Simulation summary

Y3CoAl3 (Cmcm)
functional: r2SCAN meta-GGA
total magnetic moment per atom: 0.00 μ_B/atom

Na2H(BH4) (Cm, #8)
functional: r2SCAN meta-GGA
total magnetic moment per atom: 0.00 μ_B/atom

gadolinium orthogallate (GdGaO3) (Pnma, #62)
functional: HSE06 hybrid DFT
total magnetic moment per atom: 0.00 μ_B/atom

TiMo3N4 (Pm-3m, #221)
functional: r2SCAN meta-GGA
total magnetic moment per atom: 0.06 μ_B/atom

Ho2PdO4 (Cmce, #64)
functional: r²SCAN+rVV10
remark: 4f moments left out
total magnetic moment per atom: 0.00 μ_B/atom

La2NiSnO6 (P2_1/c, #14)
functional: r2SCAN meta-GGA
total magnetic moment per atom: 0.00 μ_B/atom

Li5Cu2Fe5O12 (C2, #5)
functional: r²SCAN+U
total magnetic moment per atom: 0.00 μ_B/atom

Tl2Cr3Te6 (C2/m, #12)
functional: r²SCAN+rVV10
remark: the magnetic order is undecided
total magnetic moment per atom: 0.77 μ_B/atom

ZrSe2Cl2 (C2/m, #12)
functional: r²SCAN+rVV10
total magnetic moment per atom: 0.00 μ_B/atom

tricalcium diphosphide (Ca3P2) (P-3m1, #164)
functional: r2SCAN meta-GGA
total magnetic moment per atom: 0.00 μ_B/atom

NiGeO3 (R-3)
functional: r²SCAN+U
total magnetic moment per atom: 0.00 μ_B/atom

Sc3OsC4 (Immm, #71)
functional: r2SCAN meta-GGA
total magnetic moment per atom: 0.00 μ_B/atom

ThAu2In (Fm-3m, #225)
functional: r2SCAN meta-GGA
total magnetic moment per atom: 0.00 μ_B/atom

KMn3O6 (C2/m)
functional: r²SCAN+U
total magnetic moment per atom: 0.00 μ_B/atom

LaNi5P3 (Cmcm, #63)
functional: r2SCAN meta-GGA
total magnetic moment per atom: 0.00 μ_B/atom

CuCdF4 (P2_1/c, #14)
functional: r²SCAN+U
remark: the magnetic order is undecided
total magnetic moment per atom: 0.17 μ_B/atom

Ti3SiN (Cmcm)
functional: r2SCAN meta-GGA
total magnetic moment per atom: 0.00 μ_B/atom

MnCoCuGe2 (Pmma, #51)
functional: DFT (PBEsol)
total magnetic moment per atom: 0.00 μ_B/atom

C15 ZrIr2
functional: r2SCAN meta-GGA
total magnetic moment per atom: 0.00 μ_B/atom

Ni2Zn11 (I-43m)
functional: r2SCAN meta-GGA
total magnetic moment per atom: 0.00 μ_B/atom

Pr2Ga (Pnma, #62)
functional: r2SCAN meta-GGA
remark: 4f moments left out
total magnetic moment per atom: 0.00 μ_B/atom

stannite-type CuZn2GaS4
functional: r²SCAN+rVV10
total magnetic moment per atom: 0.00 μ_B/atom

SrGa4O7 (C2/c, #15)
functional: r2SCAN meta-GGA
total magnetic moment per atom: 0.00 μ_B/atom

Pd3PtCu6 (P2_1/m, #11)
functional: r2SCAN meta-GGA
total magnetic moment per atom: 0.00 μ_B/atom